DFT results

compound & space group & case & functional & remark & result \\
\hline
C15 NaPt$_{2}$ & Fd$\bar{3}$m, no. 227 & r2SCAN structure & HSE06 hybrid DFT & - & product ρλ of resistivity and mean free path (constant mean free path) 13.1 ×10⁻¹⁶ Ω m² \\
Bi$_{2}$Pb$_{2}$Te$_{5}$ & P$\bar{3}$m1, no. 164 & r2SCAN structure & HSE06 hybrid DFT & without dispersion, so weakly bound layers or chains may lie too far apart; its Fermi surface is small, so slight doping could change this greatly; it has a gap, or nearly one, in some functional, so may be no metal; this method found a gap on its coarse mesh, which may be false & product ρλ of resistivity and mean free path (constant mean free path, along a) 379 ×10⁻¹⁶ Ω m²; product ρλ of resistivity and mean free path (constant mean free path, along c) 1050 ×10⁻¹⁶ Ω m²; product ρλ of resistivity and mean free path (constant mean free path, from the conductivity's mean over directions) 482 ×10⁻¹⁶ Ω m² \\
SrPdIn4 & Cmcm & r2SCAN structure, axes a < c < b & r2SCAN with spin–orbit coupling & - & product ρλ of resistivity and mean free path (constant mean free path, along a) 13.1 ×10⁻¹⁶ Ω m²; product ρλ of resistivity and mean free path (constant mean free path, along b) 22.3 ×10⁻¹⁶ Ω m²; product ρλ of resistivity and mean free path (constant mean free path, along c) 19.4 ×10⁻¹⁶ Ω m²; product ρλ of resistivity and mean free path (constant mean free path, from the conductivity's mean over directions) 17.4 ×10⁻¹⁶ Ω m² \\
L12 TiIr3 & Pm-3m & - & r2SCAN meta-GGA & not checked against measurements & product ρλ of resistivity and mean free path (constant mean free path) 8.04 ×10⁻¹⁶ Ω m² \\